Within DFT-PBEsol, Zn₄TaSc in P6₃mc is found to have a D(E) averaged from about 0.4 eV below to about 0.4 eV above E_F of 0.955 states/eV per atom, an arithmetic mean of the Voigt and Reuss shear moduli of 66.87 GPa, a VRH Young's modulus of 170.3 GPa, a single-crystal elastic constant C11 of 217.3 GPa, a single-crystal elastic constant C12 of 82.64 GPa and a single-crystal elastic constant C13 of 77.55 GPa.
Within DFT-r2SCAN, Ni2AuCuIn8 in P422 (+0.75% shear strain between [001] and [110]) is found to have a D(E) averaged from about 0.4 eV below to about 0.4 eV above E_F of 0.406 states/eV per atom, an energy relative to the unstrained structure of 0.037 meV per atom and a shear stress of 0.080 GPa.